the aqueous conversion of [In(C2H6O2)(H2O)5]³⁺ (octahedral, singlet, ligand bound by 1 alcohol OH, protonated at alcohol O and coordinated alcohol O) to [In(C2H6O2)(H2O)6]³⁺ (capped trigonal prismatic, singlet, ligand bound by 1 alcohol OH, protonated at alcohol O and coordinated alcohol O) (balanced by liquid water; ligand, in any protonation state: ethylene glycol) was studied in r2SCAN-D4/SMD//B3LYP-D4 with no outer waters (remark: not checked against measurements), where its standard Gibbs energy change at 25 °C equals 7.4 kJ/mol.
Within LC-ωPBE-D3(BJ)/SMD//B3LYP-D4 with no outer waters, the aqueous conversion of [HfCl2(OH)2(H2O)2] (distorted octahedral, singlet) to [HfCl2(OH)2(H2O)3] (capped octahedral, singlet) (balanced by liquid water) (remark: not checked against measurements) is found to have a standard Gibbs energy change at 25 °C of 33.6 kJ/mol.
the aqueous conversion of [Hf(SO4)2(H2O)4] (dodecahedral, singlet, ligand bound by 4 sulfuryl O) to [Hf(SO4)2(H2O)5] (square antiprismatic, singlet, ligand bound by 3 sulfuryl O) (balanced by liquid water; ligand, in any protonation state: sulfate) was studied in PBE0-D3(BJ)/SMD//B3LYP-D4 with no outer waters (remark: not checked against measurements), where its standard Gibbs energy change at 25 °C equals 12.3 kJ/mol.
the aqueous conversion of [Zn(C7H6N2)(OH)(H2O)2]⁺ (tetrahedral, singlet, ligand bound by 1 ring N, protonated at ring N) to [Zn(C7H6N2)(OH)(H2O)3]⁺ (trigonal bipyramidal, singlet, ligand bound by 1 ring N, protonated at ring N) (balanced by liquid water; ligand, in any protonation state: benzimidazole) was studied in ωB97M-V/SMD//B3LYP-D4 with no outer waters (remark: not checked against measurements), where its standard Gibbs energy change at 25 °C equals 4.4 kJ/mol.
Within ωB97M-V/SMD//B3LYP-D4 with no outer waters, the aqueous conversion of [Fe(C4H4O5)(H2O)4]⁺ (octahedral, sextet, ligand bound by 1 alcohol O and 1 carboxyl O, protonated at carboxyl O) to [Fe(C4H5O5)(OH)(H2O)3]⁺ (octahedral, sextet, ligand bound by 1 alcohol OH and 1 carboxyl O, protonated at carboxyl O and coordinated alcohol O) (balanced by liquid water; ligand, in any protonation state: L-malate) (remark: not checked against measurements) is found to have a standard Gibbs energy change at 25 °C of 14.1 kJ/mol.
Within r2SCAN-D4/SMD//B3LYP-D4 with no outer waters, the aqueous conversion of [Ge(H2PO4)2(OH)2(H2O)] (trigonal bipyramidal, singlet, ligand bound by 2 phosphoryl O, protonated at phosphoryl O ×4) to [Ge(H2PO4)(H3PO4)(OH)3] (trigonal bipyramidal, singlet, ligand bound by 2 phosphoryl O, protonated at phosphoryl O ×5) (balanced by liquid water; ligand, in any protonation state: phosphate) (remark: not checked against measurements) is found to have a standard Gibbs energy change at 25 °C of 0.1 kJ/mol.
Within PBE0-D3(BJ)/SMD//B3LYP-D4 with no outer waters, the aqueous conversion of [WOF(OH)2(H2O)2] (distorted octahedral, doublet) to [WOF(OH)2(H2O)] (trigonal bipyramidal, doublet) (mass-balanced with liquid-phase water) (remark: not checked against measurements) is found to have a standard Gibbs energy change at 25 °C of 4.5 kJ/mol.
Within PBE0-D3(BJ)/SMD//B3LYP-D4 with no outer waters, the aqueous conversion of [MnCl2(H2O)4] (octahedral, sextet) to [MnCl2(H2O)3] (trigonal bipyramidal, sextet) (balanced by liquid water) (remark: not checked against measurements) is found to have a standard Gibbs energy change at 25 °C of -3.5 kJ/mol.
the aqueous conversion of [TiO(C2F3O2)(OH)(H2O)3] (distorted octahedral, singlet, ligand bound by 1 carboxyl O) to [Ti(C2F3O2)(OH)3(H2O)2] (octahedral, singlet, ligand bound by 1 carboxyl O) (balanced by liquid water; ligand, in any protonation state: trifluoroacetate) was studied in ωB97M-V/SMD//B3LYP-D4 with no outer waters (remark: not checked against measurements), where its standard Gibbs energy change at 25 °C equals -10.6 kJ/mol.
Within LC-ωPBE-D3(BJ)/SMD//B3LYP-D4 with no outer waters, the aqueous conversion of [Cu(C4H4O6)(H2O)3] (octahedral, doublet, ligand bound by 1 alcohol OH and 2 carboxyl O, protonated at alcohol O and coordinated alcohol O) to [Cu(C4H4O6)(H2O)2] (square pyramidal, doublet, ligand bound by 1 alcohol OH and 2 carboxyl O, protonated at alcohol O and coordinated alcohol O) (balanced by liquid water; ligand, in any protonation state: L-tartrate) (remark: not checked against measurements) is found to have a standard Gibbs energy change at 25 °C of -1.5 kJ/mol.
the aqueous conversion of [Cu(C2H5O7P2)(OH)(H2O)2]²⁻ (square pyramidal, doublet, ligand bound by 2 phosphoryl O, protonated at alcohol O and phosphoryl O) to [Cu(C2H5O7P2)(OH)(H2O)]²⁻ (seesaw, doublet, ligand bound by 2 phosphoryl O, protonated at alcohol O and phosphoryl O) (balanced by liquid water; ligand, in any protonation state: 1-hydroxyethane-1,1-diphosphonate) was studied in ωB97M-V/SMD//B3LYP-D4 with no outer waters (remark: not checked against measurements), where its standard Gibbs energy change at 25 °C equals 6.3 kJ/mol.
the aqueous conversion of [Fe(C2H4NO2)(OH)(H2O)3]⁺ (octahedral, sextet, ligand bound by 1 amine N and 1 carboxyl O) to [Fe(C2H4NO2)(OH)(H2O)2]⁺ (square pyramidal, sextet, ligand bound by 1 amine N and 1 carboxyl O) (balanced by liquid water; ligand, in any protonation state: glycinate) was studied in LC-ωPBE-D3(BJ)/SMD//B3LYP-D4 with no outer waters (remark: not checked against measurements), where its standard Gibbs energy change at 25 °C equals 9.6 kJ/mol.
the aqueous conversion of [Co(H2O)6]³⁺ (octahedral, singlet) to [Co(H2O)6]³⁺ (octahedral, quintet) was studied in r2SCAN-D4/SMD//B3LYP-D4 with no outer waters (remark: not checked against measurements), where its standard Gibbs energy change at 25 °C equals 40.2 kJ/mol.
Within PBE0-D3(BJ)/SMD//B3LYP-D4 with no outer waters, the aqueous conversion of [Cd(C2H4NO2)(H2O)4]⁺ (octahedral, singlet, ligand bound by 1 amine N and 1 carboxyl O) to [Cd(C2H4NO2)(H2O)3]⁺ (trigonal bipyramidal, singlet, ligand bound by 1 amine N and 1 carboxyl O) (balanced by liquid water; ligand, in any protonation state: glycinate) (remark: not checked against measurements) is found to have a standard Gibbs energy change at 25 °C of 3.7 kJ/mol.
the aqueous conversion of [NbO(NH3)(OH)3(H2O)] (distorted octahedral, singlet) to [NbO(NH3)(OH)3] (trigonal bipyramidal, singlet) (balanced by liquid water) was studied in r2SCAN-D4/SMD//B3LYP-D4 with no outer waters (remark: not checked against measurements), where its standard Gibbs energy change at 25 °C equals 1.6 kJ/mol.
the aqueous conversion of [WO(C4H4O5)(OH)2] (distorted octahedral, singlet, ligand bound by 1 alcohol O and 2 carboxyl O, protonated at carboxyl O) to [WO2(C4H5O5)(OH)(H2O)] (octahedral, singlet, ligand bound by 1 alcohol O and 1 carboxyl O, protonated at carboxyl O ×2) (balanced by liquid water; ligand, in any protonation state: L-malate) was studied in r2SCAN-D4/SMD//B3LYP-D4 with no outer waters (remark: not checked against measurements), where its standard Gibbs energy change at 25 °C equals 15.1 kJ/mol.
Within r2SCAN-D4/SMD//B3LYP-D4 with no outer waters, the aqueous conversion of [Fe(C5HF6O2)(H2O)4]²⁺ (octahedral, sextet, ligand bound by 2 carbonyl O) to [Fe(C5HF6O2)(H2O)5]²⁺ (octahedral, sextet, ligand bound by 1 carbonyl O) (balanced by liquid water; ligand, in any protonation state: hexafluoroacetylacetonate) (remark: not checked against measurements) is found to have a standard Gibbs energy change at 25 °C of 22.9 kJ/mol.
Within ωB97M-V/SMD//B3LYP-D4 with 12 explicit outer waters and a learned potential's vibrations, the aqueous conversion of [SbF3(OH)]⁻ (seesaw, singlet) to [SbF3(OH)(H2O)]⁻ (square pyramidal, singlet) (mass-balanced with liquid-phase water) (remark: not checked against measurements; unsure by about 10 kJ/mol) is found to have a standard Gibbs energy change at 25 °C of 6.0 kJ/mol.
Within r2SCAN-D4/SMD//B3LYP-D4 with no outer waters, the aqueous conversion of [Zn(C4H4O6)(OH)(H2O)3]⁻ (distorted trigonal bipyramidal, singlet, ligand bound by 1 carboxyl O, protonated at alcohol O ×2) to [Zn(C4H4O6)(OH)(H2O)]⁻ (trigonal bipyramidal, singlet, ligand bound by 1 alcohol OH and 2 carboxyl O, protonated at alcohol O and coordinated alcohol O) (balanced by liquid water; ligand, in any protonation state: L-tartrate) (remark: not checked against measurements) is found to have a standard Gibbs energy change at 25 °C of -13.3 kJ/mol.
Within r2SCAN-D4/SMD//B3LYP-D4 with no outer waters, the aqueous conversion of [InCl2(H2O)4]⁺ (octahedral, singlet) to [InCl2(H2O)5]⁺ (pentagonal bipyramidal, singlet) (mass-balanced with liquid-phase water) (remark: not checked against measurements) is found to have a standard Gibbs energy change at 25 °C of 19.5 kJ/mol.
the aqueous conversion of [Co(NO3)(H2O)5]²⁺ (octahedral, singlet, ligand bound by 1 O) to [Co(NO3)(H2O)5]²⁺ (pentagonal bipyramidal, quintet, ligand bound by 2 O) (ligand, in any protonation state: nitrate) was studied in PBE0-D3(BJ)/SMD//B3LYP-D4 with no outer waters (remark: not checked against measurements), where its standard Gibbs energy change at 25 °C equals 8.1 kJ/mol.
the aqueous conversion of [CeO(H2O)6]²⁺ (pentagonal bipyramidal, singlet) to [CeO(H2O)7]²⁺ (dodecahedral, singlet) (mass-balanced with liquid-phase water) was studied in PBE0-D3(BJ)/SMD//B3LYP-D4 with no outer waters (remark: not checked against measurements), where its standard Gibbs energy change at 25 °C equals 5.3 kJ/mol.
Within PBE0-D3(BJ)/SMD//B3LYP-D4 with no outer waters, the aqueous conversion of [Si(C3H2O4)(C3H3O4)(OH)(H2O)2] (octahedral, singlet, ligand bound by 3 carboxyl O, protonated at carboxyl O) to [Si(C3H3O4)2(OH)2] (tetrahedral, singlet, ligand bound by 2 carboxyl O, protonated at carboxyl O ×2) (balanced by liquid water; ligand, in any protonation state: malonate) (remark: not checked against measurements) is found to have a standard Gibbs energy change at 25 °C of -15.6 kJ/mol.
the aqueous conversion of [TiO(C2H5NO2)(H2O)4]²⁺ (distorted octahedral, singlet, ligand bound by 1 carboxyl O, protonated at amine N) to [Ti(C2H5NO2)(OH)2(H2O)3]²⁺ (octahedral, singlet, ligand bound by 1 carboxyl O, protonated at amine N) (balanced by liquid water; ligand, in any protonation state: glycinate) was studied in ωB97M-V/SMD//B3LYP-D4 with no outer waters (remark: not checked against measurements), where its standard Gibbs energy change at 25 °C equals -5.2 kJ/mol.